Computed values

According to HSE06, AlGaInBAs4 in #82 (on the lattice of InGaAlBP4) has a calculated smallest valence-to-conduction band gap at the same k-point of 1.456 eV.
At the HSE06 level, WSnCu6Se4S4 in #44 (+2.4% biaxial strain in the (010) plane) shows a calculated smallest valence-to-conduction band gap at the same k-point of 1.301 eV, a strain energy Es of 6.802 meV per atom and an average in-plane stress (tensile positive) of 2.059 GPa.
According to r²SCAN, SnNiLuLi in #216 has a calculated smallest valence-to-conduction band gap at the same k-point of 1.006 eV.
At the evGW0@r2SCAN level, ordered Ge0.5Si2.5N4 in #216 shows a calculated smallest valence-to-conduction band gap at the same k-point of 5.186 eV.
According to M06-SX, ordered InSe0.25S0.75 in #8 has a calculated smallest valence-to-conduction band gap at the same k-point of 1.662 eV.
At the HSE06 level, K2NbAsO6 in Fm-3m shows a calculated smallest valence-to-conduction band gap at the same k-point of 3.452 eV.
At the HSE06+D3(BJ) level, ordered As2Te2Se0.5S0.5 in #10 shows a calculated smallest valence-to-conduction band gap at the same k-point of 0.738 eV and a harmonic mean of the directional hole effective masses of 0.172 m₀.
At the PBEsol level, AgMg2GaO4 in I-42m shows a calculated smallest valence-to-conduction band gap at the same k-point of 1.270 eV.
At the HSE06 level, Sr2HfSe4 in I4/mmm shows a calculated smallest valence-to-conduction band gap at the same k-point of 1.246 eV and a harmonic mean of the directional hole effective masses of 0.618 m₀.
At the HSE06 level, AuSr2P in #225 shows a calculated smallest valence-to-conduction band gap at the same k-point of 1.309 eV.
At the revPBE0+SOC level, ScGa5InSb7 in #160 shows a calculated smallest valence-to-conduction band gap at the same k-point of 0.990 eV.
At the rSCAN level, AlGaS2Se in #8 shows a calculated smallest valence-to-conduction band gap at the same k-point of 2.516 eV.